clean c-TaN(100) with a distorted structure, surface Ta atom (bonded to 5 N, and to O of the adsorbate; 0.1 Å below the adsorbate-free surface's top heavy atom; one of 4 alike) beside intact adsorbed RuO4, adsorption density 0.65 nm⁻² by PBEsol ΔSCF on r²SCAN+rVV10 geometries (remark: its lab check passed, but had no case like this; the thin slab distorts; the surface is metastable, as it has a lower form; partly dissociated, with a bond stretched by over 18%; may be in another magnetic state; the slab is probably too thin, so it may be 0.4 eV off; a bond of the surface opens) → Ta 4f7/2 BE shift from the substrate signal 0.30 eV